Computed values

When Cl substituting for Al in an off-center position in orthorhombic ZrAl (Cmcm, No. 63) is calculated with RPBE (remark: not checked against measurements), the formation energy relative to the most stable Cl site in the extreme Zr-rich limit, where a native defect has zero formation energy is 0.00 eV, the formation energy relative to the most stable Cl site in the extreme Al-rich limit, where a native defect has zero formation energy is 0.00 eV and the E_f − E_f,min for Cl sites at mid-range chemical potentials is 0.00 eV. When the reaction Ni(tmeda)Cl2* + Si* → Ni(tmeda)Cl* + SiCl* on Ni-terminated δ-Ni2Si(100) (axes b < a < c) (tmeda: tetramethylethylenediamine) is calculated with RPBE//rev-vdW-DF2 (remark: this method puts whole depositions too far uphill; the surface itself rearranges), the surface reaction energy ΔE, each adsorbate in its own cell is -0.97 eV. We ran HSE06 on r²SCAN+rVV10 geometries on wurtzite ZnO with 58.3% Mg on the cation sublattice (no applied stress, one quasirandom Mg28Zn20O48 supercell, lowest-energy route found for polarity inversion of 48 f.u., path unconstrained) (remark: not checked against measurements; its saddle is one of uniform reversal) and found that its ferroelectric switching energy barrier is 35.6 meV per formula unit. We ran HSE06 on oxygen interstitial defect in a-Ga-Zn-O, Ga/Zn = 1/5 (site-averaged) (remark: a learned potential made the glass; not checked against measurements, and a related check on crystals missed; the RPA puts such levels lower in energy) and found that its transition level (0/−2) below Ec is 1.14 eV. We ran HISS on an O vacancy in amorphous In-Ga oxide (In:Ga = 1:5) (180-atom sample no. 1) (remark: a learned potential made the glass; not checked against measurements) and found that its effective long-range hopping barrier with the deepest site as energy zero, charge +2 is 1.70 eV. We ran dielectric-dependent r²SCAN hybrid on r²SCAN geometries on gallium impurity on a germanium site at a pure-edge Lomer dislocation in cubic Ge (Fd-3m, No. 227) (Burgers vector 1/2⟨110⟩, line along ⟨110⟩, glide plane (001), core structure: 5/7 ring, one defect per 16.1 Å of line) (remark: the same calculation in r2SCAN missed its lab check in Si; an electronic state is unsure; the crystal between the cell's cores is strongly sheared) and found that its dislocation binding energy of the defect with charge -1, positive if attractive is 0.49 eV. We ran transition-state theory on HSE06//r²SCAN+rVV10 on an individual germanium atom adsorbed on Si(111) whose outermost atoms are each terminated by one hydrogen atom (remark: the same calculation in r2SCAN+rVV10 missed its lab check on barriers; it has partly or wholly broken a bond of the surface; the prefactor is assumed, and may be tenfold off) and found that its jump rate per path along the easiest diffusion direction at 25 °C is 3.6e-07 s⁻¹, its jump rate per path along the easiest diffusion direction at 100 °C is 0.0033 s⁻¹, its jump rate per path along the easiest diffusion direction at 250 °C is 120 s⁻¹ and its jump rate per path along the easiest diffusion direction at 400 °C is 42000 s⁻¹. We ran rev-vdW-DF2 on the reaction MoO2Cl2* → MoO2Cl* + Cl* on Si-terminated tetragonal MoSi2(112) precovered with 4.8 Cl per nm² (1.24 nm² cell) (remark: this method missed its lab check on clean surfaces' barriers; the surface itself rearranges; the layer rearranges into a higher form than its reference, and a lower one may exist) and found that its forward activation barrier from the adsorbed reactant is 0.17 eV, its Ea,app (from the gas-phase reactant) is -1.21 eV and its coverage-induced shift of the transition-state energy from its clean-surface value, both relative to the gas phase is 1.56 eV. When the dissociation of adsorbed RuO(CH2CHCHCH2) into adsorbed Ru(CH2CHCHCH2) and O on Ru(10-15) is calculated with harmonic transition-state theory on RPBE//rev-vdW-DF2, the log₁₀(k_−1/s⁻¹), reverse step, per site with θ = 1 for each reacting adsorbate, T = 300 °C is 5.0. When gaseous SeH(SH)⁺ (doublet, cation of: hydrido(sulfanyl)selenium) is calculated with ωB97X-D3(BJ), the ZPE is 0.487 eV. When N on O's site next to N on O's site in bixbyite In2O3 (Ia-3) (charge +3, spin 1/2, about C1 symmetry, nucleus: N with 1 N at 1.18 Å and 2 In at 2.34 to 2.45 Å, part of the defect, 1.18 Å from the atom with the most spin) is calculated with DD-PBE0 on HSE06 geometries, the a_iso(¹⁴N) is 6.62 MHz, the axial part b of the ¹⁴N hyperfine interaction (A∥ = a_iso + 2b) is 23.0 MHz, the ¹⁴N quadrupole coupling constant e²qQ/h is 5.05 MHz and the site spin magnetisation (Voronoi-cell integration) is 0.409 electrons. When an O atom (bonded to 2 In, 1 Ga and 1 Zn; 2.81 Å from the defect) at interstitial H (charge -1; as H on metal; nearest metals Zn at 1.7 Å, In at 1.8 Å, In at 2.7 Å, Zn at 3.3 Å and In at 3.4 Å) in amorphous InGaZnO_x (In/Ga/Zn molar ratio 1/3/6) is calculated with LAK on r²SCAN geometries (remark: such values missed their lab check; a learned potential made the glass; usually not the lowest form at this charge), the nuclear quadrupole coupling constant C_Q of ¹⁷O is -1.97 MHz.